Calculated properties

Ti2CoNiGe2 in Pmc21 | HSE | density of states within about 0.4 eV of the Fermi energy: 0.440 states/eV per atom